DFT results

compound; case; functional; remark; local magnetic moment on the Co solute [Bohr magnetons]
Σ11 (113)[1-10] symmetric tilt grain boundary in L1₂ Al₃Sc with Co at the Sc site; areal solute density 1.81 atoms/nm²; PBEsol; the functionals differ on the solute's moment; 0.00
MnP-type NiSi (101) twin boundary with Co in place of Si; areal solute density 1.98 atoms/nm²; PBEsol; a lower structure may exist; 1.08